Simulation summary

TlHf$_2$C MAX phase, +3% uniaxial strain along [0001] | DFT-PBEsol | volume: 17.7 Å³/atom
La$_5$CaS$_8$ [#82] | DFT-HSE06 | lowest Γ-point phonon frequency excluding acoustic modes (imaginary reported as negative): 62.68 1/cm
Sn$_3$Mg$_4$S$_7$ [#44] | PET-OMAD-S (machine-learned potential) | volume: 20.3 Å³/atom
PbMgSeTe [P2/m] | DFT (LDA) | calculated direct band gap: 0.335 eV
Zr$_4$O$_2$SbS [#187], +1.5% shear strain between [0001] and [1-100] | r²SCAN+SOC | N(E) within ~0.2 eV of E$_F$: 0.489 states/eV per atom | energy relative to the unstrained structure: 0.863 meV/atom | shear stress τ: 1.142 GPa
ZnAg$_2$S$_2$ [#14] | DFT-PBEsol | D$_{calc}$: 6.218 g cm⁻³ | avg. NN distance r$_{NN}$: 2.292 Å | unit cell dimension a: 3.977 Å | b: 7.508 Å | c: 6.658 Å | lattice angle β of the conventional cell: 111.9 °
Pb$_4$Pt$_3$RhLa$_2$ [#115] | DFT-r2SCAN | formation energy from the elements: -0.62 eV per atom
Pt$_3$Ir$_3$W$_2$ [#187] | DFT-r2SCAN (remark: doubtful: it includes the strain energy of another functional's geometry) | formation energy from the elements: -0.20 eV per atom
RuYPO [#129], -0.5% biaxial strain in the (001) plane | DFT-r2SCAN | ε$_⊥$ (normal to the (001) plane): 0.554 %
Ni$_2$Fe$_3$ [#123], +0.8% uniaxial strain along [100] | MACE-MPA-0 (machine-learned potential) | energy relative to the unstrained structure: 0.526 meV/atom | uniaxial stress σ (positive in tension): 1.795 GPa
LiCdBr3 [C2/m] | r²SCAN+D3(BJ) | formation energy from the elements: -1.43 eV per atom
SnIn$_2$Ag$_4$Sb [#6] | mBEEF | N(E) within ~0.2 eV of E$_F$: 0.367 states/eV per atom
PdPt2AgO6 [Cmmm], +0.8% biaxial strain in the (001) plane | DFT-PBEsol | volume: 11.6 Å³/atom
Cu$_3$K$_2$RbP$_2$ [#166], +2.25% uniaxial strain along [11-20] | DFT-HSE06 (remark: doubtful) | hole effective mass (harmonic mean over directions): 0.871 m_e
bixbyite-type Fe$_2$O$_3$ | PBEsol+SOC (remark: doubtful) | magnetic moment per atom: 0.84 Bohr magnetons per atom; vs measured: Fe2O3 (γ): saturation moment per atom 0.46 μB (0 K)
Mg$_2$BaSi$_2$O$_7$ [#15], -2% uniaxial strain along [100] | GW (G0W0@r²SCAN) | calculated direct band gap: 7.446 eV
NbIr$_2$Ge$_2$ [#139], on the lattice of Co2NbGe2 | DFT-HSE06 | N(E) within ~0.2 eV of E$_F$: 0.277 states/eV per atom
WNb$_6$Si [#200], on the lattice of V6WSi | PBEsol+DMFT | largest local d moment surviving at long times in the paramagnet: 0.034 μB | maximum equal-time d-shell moment: 1.703 μB | quasiparticle mass enhancement: 1.066
Pt$_3$Fe$_5$ [#139] | DFT-r2SCAN | D$_{calc}$: 13.26 g cm⁻³ | avg. NN distance r$_{NN}$: 2.657 Å | unit cell dimension a: 3.815 Å | c: 14.88 Å | ⟨d$_{NN}$⟩ (Pt site, 8-fold coordination): 2.668 Å
VP2S6 [R3] | PBEsol+DMFT | largest local d moment surviving at long times in the paramagnet: 1.194 μB | maximum equal-time d-shell moment: 1.978 μB | quasiparticle mass enhancement: 2.146
ordered In$_{0.75}$Al$_{0.25}$As$_{0.5}$Sb$_{0.5}$ [#38] | PET-OMat-S (machine-learned potential) | Debye temperature (elastic): 226.3 K
TiMnCl$_6$ [#148], +2.25% shear strain between [11-20] and [0001] | DFT (LDA) | magnetic moment per atom: 0.62 Bohr magnetons per atom
Ca2ScVO6 [P4/mmm] | PET-OMat-S (machine-learned potential) | volume: 12.3 Å³/atom
PdHf$_4$ [#139] | MACE-MPA-0 (machine-learned potential) | incompressibility: 122 GPa